DFT results

With DD-PBE0 on HSE06 geometries, we obtain for a substitutional Pt impurity at the Ga site in gallium arsenide (charge -2, spin 1/2, about Cs symmetry, nucleus: As with 4 Ga at 2.45 to 2.48 Å, 6.26 Å from the atom with the most spin, mean of 2 alike) an arsenic-75 quadrupolar coupling constant C$_Q$ of -10.4 MHz and an atomic spin population (Voronoi partitioning) of 0.025 electrons.